DFT results

Ti2NiGe2 (Pm, #6) | DFT (r2SCAN) (remark: the magnetic order is undecided) | magnetization M 0.01 Bohr magnetons per atom
SiSe (P-4m2, #115) | r²SCAN+rVV10 | magnetization M 0.00 Bohr magnetons per atom
2H-VSe2 (P6_3/mmc, #194) | r²SCAN+rVV10 | magnetization M 0.00 Bohr magnetons per atom
Co2Hf2NbN5 (R-3m, #166) | DFT (r2SCAN) | magnetization M 0.00 Bohr magnetons per atom
Ca3MgTcO6 (R-3c, #167) | DFT (r2SCAN) | magnetization M 0.00 Bohr magnetons per atom
AuRe3Se4 (P-1, #2) | r²SCAN+rVV10 | magnetization M 0.00 Bohr magnetons per atom
KAlBi (Amm2, #38) | DFT (r2SCAN) | magnetization M 0.00 Bohr magnetons per atom
TiSi2O5 (P1) | DFT (r2SCAN) (remark: the magnetic order is undecided) | magnetization M 0.12 Bohr magnetons per atom
Co5Ga8 (P4/mmm) | DFT (r2SCAN) (remark: the magnetic order is undecided) | magnetization M 0.06 Bohr magnetons per atom
Au2AgGa (Pnma, #62) | DFT (r2SCAN) | magnetization M 0.00 Bohr magnetons per atom
WFe3 (Cmcm, #63) | DFT (r2SCAN) | magnetization M 1.52 Bohr magnetons per atom
Cu2TiO4 (P2/m, #10) | DFT (r2SCAN) | magnetization M 0.00 Bohr magnetons per atom
Ca2Bi2(AsO4)(PO4)2Cl (P1) | DFT (r2SCAN) | magnetization M 0.00 Bohr magnetons per atom
Sc3GaO4 (P3, #143) | DFT (r2SCAN) | magnetization M 0.00 Bohr magnetons per atom
Pd2InF7 (C222_1, #20) | DFT (r2SCAN) | magnetization M 0.00 Bohr magnetons per atom
Hf3Fe3Ga2Ge (P-62m, #189) | DFT (r2SCAN) | magnetization M 0.00 Bohr magnetons per atom
Fe2CuGe (P-3m1, #164) | DFT (r2SCAN) (remark: the magnetic order is undecided) | magnetization M 0.00 Bohr magnetons per atom
Co3Au2O6 (P-3m1, #164) | r²SCAN+U | magnetization M 0.04 Bohr magnetons per atom
Mo2SiO5 (R-3, #148) | DFT (r2SCAN) | magnetization M 0.00 Bohr magnetons per atom
Li4AgO3 (Pmmm) | DFT (r2SCAN) (remark: the magnetic order is undecided) | magnetization M 0.12 Bohr magnetons per atom
SrTa3Au (Pmma) | DFT (r2SCAN) | magnetization M 0.00 Bohr magnetons per atom
Y2ScNi2Bi5 (P3m1) | r²SCAN+rVV10 (remark: the magnetic order is undecided) | magnetization M 0.01 Bohr magnetons per atom
Fe2RuO5 (P-3c1) | r²SCAN+U | magnetization M 0.00 Bohr magnetons per atom
Ba3Mn3Hg2As3 (P4/nmm) | DFT (r2SCAN) | magnetization M 0.00 Bohr magnetons per atom
Mg3SbO (Pm-3m, #221) | r²SCAN+rVV10 | magnetization M 0.00 Bohr magnetons per atom
Ti3GaN (Pm-3m, #221) | DFT (r2SCAN) | magnetization M 0.00 Bohr magnetons per atom
Mn3SiBi2 (P-1, #2) | r²SCAN+rVV10 | magnetization M 0.37 Bohr magnetons per atom
Cu2MoO5 (P2_1/c, #14) | r²SCAN+U | magnetization M 0.00 Bohr magnetons per atom
Ba2MgTeS2 (Pnma) | DFT (r2SCAN) | magnetization M 0.00 Bohr magnetons per atom
Sc3Ge (Pbcm, #57) | DFT (r2SCAN) (remark: the magnetic order is undecided) | magnetization M 0.00 Bohr magnetons per atom
SrNbWO6 (Pnma, #62) | DFT (r2SCAN) | magnetization M 0.00 Bohr magnetons per atom
K2CoO3 (Cmcm, #63) | r²SCAN+U | magnetization M 0.00 Bohr magnetons per atom